DFT results

L12 GaFe3 by r2SCAN → density of states N(E) averaged over approximately EF ± 0.2 eV 0.401 states/eV per atom, Fermi-surface average of vF 3.575 10⁵ m/s, spin polarisation in the vicinity of the Fermi level -43.42 %, polycrystalline shear modulus in the Voigt-Reuss-Hill approximation 57.70 GPa, polycrystalline Young's modulus (Hill) 155.5 GPa, stiffness matrix element C11 190.7 GPa
Al5Zn3Sr2 in P-4m2, +3% biaxial strain in the (110) plane, other dimensions held by HSE06 → theoretical band gap 0.00 eV
Co6NiGe in P-6m2, -1.5% biaxial strain in the (0001) plane by PBEsol → average volume per atom 10.5 Å3/atom
Ni3Ta in Pm-3m by PBEsol → bulk modulus B0 238 GPa